ordered GeS0.5Se0.5 (space group P21/m) by rev-vdW-DF2 -> hole mass (harmonic mean over directions) 0.482 m_e
AlNbO4 (space group Pnc2) by r²SCAN -> hole mass (harmonic mean over directions) 2.021 m_e
SSeW (space group P-3m1), atomically thin sheet, 2 layers by LDA -> hole mass (harmonic mean over directions) 0.824 m_e
ordered Sb2S0.5Se0.5Te2 (space group Cm) by PBE+D3(BJ) (remark: doubtful: the gap is so narrow that the bands may be inverted) -> hole mass (harmonic mean over directions) 0.130 m_e